At the B3LYP-D4/C-PCM with 12 explicit outer waters level, [WOF5]- in aqueous media (octahedral, singlet) shows an average W–F bond length of 1.925 Å, an average W=O bond length of 1.707 Å, a hydrogen-bond number N_HB (donor: solute, acceptor: outer waters) of 0.00 and a H-bond count with outer waters (solute as acceptor) of 4.

At the B3LYP-D4/C-PCM with 12 explicit outer waters level, [WO2F2(H2O)2](aq) (octahedral, singlet) shows an average W–F bond length of 1.915 Å, an average W=O bond length of 1.739 Å, an average tungsten–water bond length of 2.222 Å, a hydrogen-bond number N_HB (donor: solute, acceptor: outer waters) of 4 and a H-bond count with outer waters (solute as acceptor) of 3.